Computed values

zinc-blende InP in F-43m, phosphorus vacancy, charge 0, spin 1/2, about D2d symmetry, nucleus: P with 4 In at 2.56 to 2.65 Å, 2.65 Å from the atom with the most spin, mean of 4 alike; PBEsol on HSE06 geometries (remark: this charge is never the stable one; a mean over unlike nuclei or directions; the isotropic part lacks core polarization; in a test radical the isotropic part was over 25% off the all-electron value); ³¹P Fermi contact hyperfine constant: -2.32 MHz; anisotropic part of the ³¹P hyperfine tensor, (A∥ − a_iso)/2: -0.99 MHz